Computed values

Sn2GeSi11 (Cm), neutral Si vacancy (site 11 of 11), 42-atom cell, from the pure elements; GGA-PBEsol (remark: doubtful); defect formation energy 2.92 eV
tetragonal CsAgCl3 (I4/mmm), neutral point defect Va_Ag (6-fold site), supercell size: 40 atoms, reference: pure elements; SevenNet-l3i5 (machine-learned potential); defect formation energy 1.47 eV
monoclinic C2BiO3 (C2/m), neutral point defect Va_C, supercell size: 36 atoms, reference: pure elements; r2SCAN+rVV10 (remark: doubtful: it includes the strain energy of another functional's geometry); defect formation energy 0.68 eV
monoclinic SnSi2Ge3 (Pm), neutral point defect Va_Sn (site 1 of 2), supercell size: 24 atoms, reference: pure elements; r²SCAN (remark: doubtful: it includes the strain energy of another functional's geometry); defect formation energy 2.50 eV
tetragonal Sc4TiN5 (I4/mmm), neutral point defect Va_Ti, supercell size: 50 atoms, reference: pure elements; GGA-PBEsol; defect formation energy 5.22 eV
WMo3S4Te4 (P-6m2), neutral S-on-Te antisite (site 2 of 2), 48-atom cell, from the pure elements; DFT-LDA (remark: doubtful: it includes the strain energy of another functional's geometry); defect formation energy -1.29 eV
β-elemental mercury (I4/mmm), neutral point defect Va_Hg, supercell size: 32 atoms, reference: pure elements; HSE12s (remark: doubtful: it includes the strain energy of another functional's geometry); defect formation energy -0.04 eV
monoclinic Sc2CoSi2 (C2/m), neutral point defect Va_Sc (6-fold site), supercell size: 30 atoms, reference: pure elements; DFT-LDA (remark: doubtful: it includes the strain energy of another functional's geometry); defect formation energy 3.53 eV
orthorhombic In2GaAlP4 (Amm2), neutral point defect Va_In, supercell size: 32 atoms, reference: pure elements; r²SCAN; defect formation energy 4.74 eV
trigonal Ga3AlP4 (P3m1), neutral point defect Va_Ga (site 6 of 6), supercell size: 48 atoms, reference: pure elements; vdW-DF2 (remark: doubtful: it includes the strain energy of another functional's geometry); defect formation energy 3.48 eV
tetragonal LaCo2BP (I4mm), neutral point defect P_B, supercell size: 25 atoms, reference: pure elements; GGA-PBEsol; defect formation energy -1.21 eV
tetragonal CaPbTi2O6 (P4mm), neutral point defect Ca_Ti (site 2 of 2), supercell size: 40 atoms, reference: pure elements; r²SCAN (remark: doubtful); defect formation energy 7.03 eV
trigonal KMnSbCl6 (P312), neutral point defect Cu_i, supercell size: 27 atoms, reference: pure elements; r²SCAN; defect formation energy 1.21 eV
triclinic Cu7GaAl4 (P-1), neutral point defect Ga_Al (next to 4 Al and 8 Cu), supercell size: 24 atoms, reference: pure elements; DFT-LDA (remark: doubtful: it includes the strain energy of another functional's geometry); defect formation energy 0.28 eV
tetragonal Y2HfN3 (I4/mmm), neutral point defect Va_Hf, supercell size: 30 atoms, reference: pure elements; GGA-PBEsol; defect formation energy 4.00 eV
monoclinic GeSiCSn (Pm), neutral point defect Va_Sn (site 1 of 2), supercell size: 32 atoms, reference: pure elements; r2SCAN+SOC (remark: doubtful: it includes the strain energy of another functional's geometry); defect formation energy 0.05 eV